Within r2SCAN+rVV10, the point defect Zn_Be^0 in orthorhombic BeZnSe2 in Pmc2_1, no. 26 (vs. pure elements, 32 atoms/cell) (remark: doubtful: it includes the strain energy of another functional's geometry) is found to have a formation energy of 0.21 eV.
Within HSE06, the point defect V_Ir^0 in tetragonal TiIr2Cu in P4/mmm, no. 123 (vs. pure elements, 32 atoms/cell) (remark: doubtful: it includes the strain energy of another functional's geometry) is found to have a formation energy of 2.02 eV.
The point defect V_Ge^0 (site 6 of 6) in triclinic Ge6SSe4Te in P1, no. 1 (vs. pure elements, 24 atoms/cell) was studied in HSE06 (remark: doubtful: it includes the strain energy of another functional's geometry), where its formation energy equals 0.03 eV.
The point defect O_i^0 in hexagonal InGaSTe in P-6m2, no. 187 (vs. pure elements, 32 atoms/cell) was studied in r2SCAN+D3(BJ), where its formation energy equals -0.84 eV.